- C₂H₅(a) → C₂H₄(a) + H(a) on the Ru(101̄5) facet: rev-vdW-DF2 length of the breaking C-H bond in the transition state 1.47 Å, magnitude of the TS imaginary frequency with the slab atoms held fixed 783 1/cm, net adsorbate charge at the transition state from Bader analysis -0.24 e, ZPE correction to Ea,fwd -0.10 eV
- the reaction CH2CH* → C2H2* + H* on Mo(321): rev-vdW-DF2 length of the breaking C-H bond in the transition state 1.39 Å, magnitude of the TS imaginary frequency with the slab atoms held fixed 505 1/cm, net adsorbate charge at the transition state from Bader analysis -1.15 e, ZPE correction to Ea,fwd -0.08 eV
- elementary step cyclo[C(CHCH₂)CHCHCHCH]* → cyclo[C(CHCH)CHCHCHCH]* + H* on the Ir(111) surface: rev-vdW-DF2 length of the breaking C-H bond in the transition state 1.47 Å, magnitude of the TS imaginary frequency with the slab atoms held fixed 790 1/cm, net adsorbate charge at the transition state from Bader analysis -0.27 e, ZPE correction to Ea,fwd -0.14 eV
- the reaction CHNH2* → CNH2* + H* on Rh(111): rev-vdW-DF2 length of the breaking C-H bond in the transition state 1.30 Å, magnitude of the TS imaginary frequency with the slab atoms held fixed 87 1/cm, net adsorbate charge at the transition state from Bader analysis -0.06 e, ZPE correction to Ea,fwd -0.14 eV